Crystal, Symmetry, System, Method, ΔE_sub [eV]
HfRu2Ge, "Fm-3m, #225", "point defect Sb_Ge, 1 in 8", HSE06 hybrid DFT, 1.4